When the reaction CFO* → CF* + O* on Ir(211) is calculated with harmonic transition-state theory on optB88-vdW//rev-vdW-DF2 (remark: the same calculation in rev-vdW-DF2 missed its lab check on barriers), the log10 k_fwd (s⁻¹) at 200 °C is -4.8, the log10 k_fwd (s⁻¹) at 300 °C is -1.8, the log10 k_fwd (s⁻¹) at 400 °C is 0.3 and the log10 kb (s⁻¹ per site, unit coverages) at 300 °C is -2.0.
We ran DD-PBE0 + transition-state theory with r²SCAN prefactors on a-In-Ga-Zn-O (In:Ga:Zn = 4:2:3) containing an H_i defect (site mean) (remark: a learned potential made the glass; not checked against measurements; in r2SCAN it would probably ionise first at some sites) and found that its base-10 logarithm of the transition-state-theory rate (per second) of the lowest-barrier H hop between metal neighbors, q = -1, 100 °C is 2.7, its base-10 logarithm of the transition-state-theory rate (per second) of the lowest-barrier H hop between metal neighbors, q = -1, 250 °C is 5.6 and its base-10 logarithm of the transition-state-theory rate (per second) of the lowest-barrier H hop between metal neighbors, q = -1, 400 °C is 7.3.
We ran r²SCAN ΔSCF on r²SCAN+rVV10 geometries on a surface Ti atom (bonded to 8 Si, and to Cl of the adsorbate; 0.1 Å above the adsorbate-free surface's top heavy atom) beside intact adsorbed HfCl4 on clean C54-TiSi₂(001) (θ = 0.64 nm⁻²) (remark: its lab check passed, but had no case like this; the thin slab distorts; the surface is metastable, as it has a lower form; partly dissociated, with a bond stretched by over 18%) and found that its Ti 2p3/2 relative binding energy (substrate line set to zero) is 0.76 eV, its Ti 2p3/2 initial-state shift vs. the substrate line is 1.20 eV and its relaxation contribution to the Ti 2p3/2 chemical shift with respect to the substrate peak is -0.44 eV.
We ran r2SCAN on an O vacancy near the interface of amorphous Al2O3 on amorphous InGa3Zn2O8 (4.9 Å into the amorphous InGa3Zn2O8 from interface 1, total charge +1, reaction: H in the O vacancy → the vacancy + H on a nearby anion) (remark: one path at one site in one model; not checked against measurements) and found that its forward energy barrier is 0.73 eV, its back-reaction barrier, Eb,rev is 0.73 eV and its reaction energy is -0.01 eV.
When Sc_Ru at the (101̄2) CTB in Ru in P6₃/mmc, #194 is calculated with r2SCAN (remark: not checked against measurements; the reference site may not be converged), the segregation energy at the smaller site in the fault plane (negative = bound) is 0.087 eV and the minimum segregation energy among sites near the fault, negative if attractive is -0.847 eV.
We ran PBEsol on a periodic (110) heterostructure of alternating SrTiO₃ and BaTiO₃ perovskite layers (1 and 1 cation planes in turn, stress-free, space group Pm, pseudocubic axes a ≤ b, single domain at 0 K and fixed strain) (remark: the same calculation in r2SCAN+rVV10 missed its lab check; the cell is polar, so this may be a frozen ferroelectric's response; omits the quantum motion that keeps real SrTiO3 non-polar) and found that its secant permittivity along the layer normal between ±1 MV/cm is 74.7, its polarization induced by 1 MV/cm (normal to the layers, in the stiffer sense) is 4.98 μC/cm², its energy density stored at 1 MV/cm (normal to the layers, in the stiffer sense) is 2.37 J/cm³, its polarization induced by 1 MV/cm (normal to the layers, in the softer sense) is 8.08 μC/cm² and its energy density stored at 1 MV/cm (normal to the layers, in the softer sense) is 4.58 J/cm³.
We ran r2SCAN on Al_C in 4H-SiC (lattice site of multiplicity 2 and Wyckoff letter b, bonded to 4 Si, bond lengths averaging 1.88 Å) (remark: the spin is unsure) and found that its number of unpaired electrons (q = +4) is 1.
When the reaction Ru(cyclo[C(CHCH3)CHCHCHCH])(EtCp)* → Ru(EtCp)* + cyclo[C(CHCH3)CHCHCHCH]* on Ru/Si-terminated CsCl-type RuSi(110) is calculated with harmonic transition-state theory on RPBE//rev-vdW-DF2, the log10 k_fwd (s⁻¹) at 200 °C is 12.3, the log10 k_fwd (s⁻¹) at 300 °C is 12.5, the log10 k_fwd (s⁻¹) at 400 °C is 12.6 and the log10 kb (s⁻¹ per site, unit coverages) at 300 °C is 0.8.
We ran DD-PBE0 on H_i in a-Ga-Zn-O (Ga:Zn = 1:1) (mean across samples, EF at CBM, reservoir ½H₂) (remark: a learned potential made the glass; the activation energy is too high, to judge by measurements) and found that its E_f + Em (lowest formation energy, long-range migration barrier), q = +1 is 1.42 eV.
We ran HSE06 on defect complex of an oxygen vacancy and an added hydrogen atom near the a-Al₂O₃/a-InGaZnO₄ heterointerface (z = 1.2 Å into amorphous Al₂O₃, with z = 0 at interface 1) (remark: one site in one model; includes a wider rearrangement of the stack; a lower structure may be missing; the passivant doesn't stay bonded at the defect; not checked against measurements) and found that its passivation reaction energy referenced to H₂ molecules, with the Fermi level at mid-gap of amorphous InGaZnO₄ (negative = exothermic) is -2.15 eV.
When a Zn atom (bonded to 4 O; 3.16 Å from the defect) at an O vacancy (charge +2; the missing O was bonded to 2 In and 2 Zn; nearest metals Zn at 1.7 Å, In at 2.6 Å, Ga at 3.0 Å, Zn at 3.1 Å and Zn at 3.2 Å) in amorphous In-Ga-Zn oxide (In:Ga:Zn = 1:1:2) is calculated with r2SCAN (remark: not checked against measurements; a learned potential made the glass; includes a lasting rearrangement of the glass; without the cell's charged background, about 0.2 eV higher per unit of positive charge; with the core hole its sign may differ), the Zn 1s BE shift (initial state only) vs. mean Zn BE of the defect-free film is 0.40 eV and the change in the atom's initial-state Zn 1s binding energy on introducing the defect is 0.35 eV.
We ran CCSD(T)//ωB97X-D3(BJ) on the gas-phase dissociative ionization e⁻ + V(OMe) → V + OCH3⁺ (rearranged) + 2 e⁻ (remark: not checked against measurements; a ground state's spin is unsure) and found that its thermochemical onset at 0 K is 11.02 eV.
When the etch step (*O)2SiF(OH) + HCl(g) → (*O)2SiClF + H2O(g) (HCl replacing OH) on geminal-silanol-terminated α-quartz SiO₂(0001) (9.7 OH nm⁻²) (periodic slab with a lateral area of 1.44 nm²) is calculated with r²SCAN+rVV10 (remark: not checked against measurements), the E_ads = E(surface + reactant) − E(surface) − E(reactant) is -0.30 eV, the reaction energy ΔEr (free reactants → free products) is 0.66 eV, the ΔE_rxn from isolated reactants to adsorbed products (before desorption) is 0.11 eV and the energy required to desorb the volatile reaction product is 0.55 eV.
We ran RPBE on rescaled r²SCAN geometries on a suspended (101̄0)-oriented film, 0.84 nm in thickness, of MoP (molybdenum phosphide) in P6̄m2, #187 (asymmetric slab of 6 atomic layers, ordered H adlayer of 9.7 atoms/nm² on the P-terminated top surface, T = 300 K, transport along [12̄10]) (remark: not checked against measurements) and found that its ballistic conductance per unit width for a Fermi level shift of -0.2 eV is 5.92 G₀/nm, its ballistic conductance per unit width for a Fermi level shift of -0.1 eV is 6.12 G₀/nm, its ballistic conductance per unit width for a Fermi level shift of +0.1 eV is 7.87 G₀/nm and its ballistic conductance per unit width for a Fermi level shift of +0.2 eV is 6.82 G₀/nm.
When the pre-reaction complex of the gas-phase ligand exchange AlF₃ + SiH₂Cl₂ → AlClF₂ + SiH₂ClF (spin-zero state) is calculated with ωB97X-D3(BJ), the r(Si–F) for the bond made in the reaction is 2.67 Å and the MBO of the Si–F bond that forms in the reaction is 0.08.
We ran RPBE//rev-vdW-DF2 on the Cu(111) surface with a 2,4-pentanedionate adlayer (1.41 nm² cell, acac: acetylacetonate) (remark: not checked against measurements) and found that its ΔEf per adsorbate at θ = 0.7 nm⁻² (ref. CH₄(g), H₂O(g), H₂(g)) is 7.06 eV, its ΔEf per adsorbate at θ = 1.4 nm⁻² (ref. CH₄(g), H₂O(g), H₂(g)) is 7.10 eV, its ΔEf per adsorbate at θ = 2.1 nm⁻² (ref. CH₄(g), H₂O(g), H₂(g)) is 7.19 eV, its ΔEf per adsorbate at θ = 2.8 nm⁻² (ref. CH₄(g), H₂O(g), H₂(g)) is 7.27 eV, its ΔEf per adsorbate at θ = 3.5 nm⁻² (ref. CH₄(g), H₂O(g), H₂(g)) is 7.43 eV and its ΔEf per adsorbate at θ = 4.3 nm⁻² (ref. CH₄(g), H₂O(g), H₂(g)) is 7.70 eV.